First-principles data

compound  symmetry  system  method  result
PtFe5Mn2  P4mm  -  WC  N(E) within ~0.2 eV of E_F 1.016 states/eV per atom; spin polarization around the Fermi energy 25.01 %; highest spin moment of any atom 2.959 μB
RuCo2NiSi2  P3m1  -  DFT-PBEsol  lowest optical-branch frequency at the BZ center (negative for an imaginary mode) 155.7 cm-1
TiZrSi  P4/nmm  -  DFT (LDA)  volume per atom 17.0 Å3/atom
TiAl2  I41/amd  at 5 GPa  SOGGA  N(E) within ~0.4 eV of E_F 0.433 states/eV per atom
Ag7Pb3  C2/m  at 7.5 GPa  DFT-PBEsol  theoretical VBM–CBM gap 0.00 eV
AlB2-type TaB2  P6/mmm  -  DFT-PBEsol  N(E) within ~0.2 eV of E_F 0.326 states/eV per atom; average electron speed at the Fermi level 8.862 10⁵ m/s
Nb6ON5  I4/mmm  -  rMS-RPBEl  formation energy -0.77 eV atom⁻¹
Co5Fe3Mn2  P4/mmm  -  DFT-PBEsol  magnetization M 0.80 μ_B/atom